DFT results

compound	symmetry	functional	result
ZrHfH2	Pmm2	DFT-PBE	average volume per atom 12.8 A^3/atom
pyrite-type magnesium ditelluride	Pa3̄	DFT-PBEsol	softest optical mode frequency at q = 0 (negative if unstable) 52.87 1/cm; birefringence Δn (n_e − n_o) 0.000